Calculated properties

compound	system	theory	remark	log10 of the reactive sticking probability at 300 °C, assuming no blocking by the layer
reaction SiH$_{2}$I$_{2}$* → SiHI$_{2}$* + H* on Si-terminated tetragonal WSi$_{2}$(112) precovered with 6.4 CH per nm²	1.24 nm² cell	harmonic transition-state theory on r2SCAN+rVV10//rev-vdW-DF2	the same calculation in rev-vdW-DF2 missed its lab check on clean surfaces' barriers; the surface itself rearranges; the layer rearranges into a higher form than its reference, and a lower one may exist; any barrier to entering the layer is left out; the saddle is mainly another motion than the bond's breaking	-5.3
formation of NiCl* and Cl* from NiCl$_{2}$* on the Al/Ni-terminated NiAl(110) slab with CH$_{3}$ preadsorbed at a surface density of 7.5 nm⁻²	0.94 nm² cell	harmonic transition-state theory on r2SCAN+rVV10//rev-vdW-DF2	the same calculation in rev-vdW-DF2 missed its lab check on clean surfaces' barriers; the layer has a lower arrangement that the search missed; the saddle has no imaginary mode on a rigid slab; the layer rearranges into a higher form than its reference, and a lower one may exist; the barrier may be too low, as DFT didn't follow the whole path	0.0
the reaction Ru(EtCp)(dmpd)* → Ru(EtCp)* + dmpd* on Ru(10-15) precovered with 5.9 CO per nm²	1.69 nm² cell, dmpd: 2,4-dimethylpentadienyl	harmonic transition-state theory on RPBE//rev-vdW-DF2	the barrier may be too high, as the path starts above the reactants' lowest state; any barrier to entering the layer is left out; only an estimate, as no saddle converged; may be too fast, as any rise to the separated fragments isn't counted	-13.3
the reaction HCOOH* → HCOO* + H* on Mo(321) precovered with 2.4 (Cp) per nm²	1.67 nm² cell	harmonic transition-state theory on RPBE//rev-vdW-DF2	the layer has a lower arrangement that the search missed; any barrier to entering the layer is left out	-3.2